## Sc₂Hf₂HO (P4̄m2, no. 115)
DFT-PBE results
volume: 17.6 Å³/atom

## HfPdPb (Amm2, no. 38)
r²SCAN+rVV10 results
volume: 21.7 Å³/atom

## AlN: AlN with 1 C added, and 1 Al and 2 N removed, in charge state +1, structure 484eae
PBEsol results
energy from the start: -3.89 eV

## ZnBeS₂ (Pmc2₁, no. 26)
DFT-r2SCAN results
static dielectric constant: 7.9

## CsAu (Fm3̄m, no. 225)
derived from HSE06, and from the study of doping limits (r²SCAN, against HSE06's band edges) results
span between the two doping limits: 0.93 eV

## CsCaAl₅Ge₃ (P4mm, no. 99)
DFT-PBE results
magnetic moment: 0.00 μB/atom

## NdNi₂As₂ (Pnma, no. 62)
DFT-PBEsol results
formation energy: -0.86 eV/atom

## PtTl₂ (Fm3̄m, no. 225), (110) surface plane
r²SCAN+rVV10 results
surface energy: 0.80 J/m2